First-principles data

## wurtzite CoO(0001) with 5.7 bridging OH per nm² (a model of cobalt's native oxide) versus amorphous HfO2 with 6.7 OH per nm², initial uptake of MoO2Cl2 with no inhibitor, p_precursor = 10 Pa
transition-state theory on optB88-vdW//r2SCAN+rVV10 (no better than guessing on published processes) results
remark: r2SCAN+rVV10 missed its lab check on sticking probabilities; first steps on ideal surfaces, not a film's selectivity; one patch of a glass that a learned potential made; this approach missed its lab check on selectivity; this method nearly closes the oxide's gap; uptake on oxidised Co may be too high
lg of the uptake rate on surface-oxidised Co relative to that on HfO2, at 250 °C: 0.0
lg of the uptake rate on surface-oxidised Co relative to that on HfO2, at 400 °C: 0.0
lg of the uptake rate on surface-oxidised Co relative to that on HfO2, at 550 °C: 0.1